{"formula": "AsGa4N2P", "sg": "Pm, monoclinic", "case": "biaxially strained by +0.8% in the (010) plane", "xc": "GGA-PBEsol", "a-axis lattice constant [angstrom]": 5.976, "unit-cell edge length b [angstrom]": 3.506, "c lattice constant [angstrom]": 6.195, "ρ [g/cm^3]": 5.281, "mean distance to the closest neighbouring atom [angstrom]": 2.079, "minimum first-shell coordination distance d_min of P [angstrom]": 2.257}